Calculated properties

rev-vdW-DF2 run on the reaction Ru(tmm)(CO)3* → Ru(CH2C(CH)CH2)(CO)3* + H* on Ru(0001) precovered with 7.5 H per nm², 1.59 nm² cell, tmm: trimethylenemethane finished: length of the breaking C-H bond in the transition state = 1.58 angstrom, magnitude of the imaginary frequency at the transition state in the rigid-slab approximation = 801 cm⁻¹, total net Bader charge of the adsorbed species in the TS geometry = -0.84 e, change in forward activation energy on including zero-point energy = -0.14 eV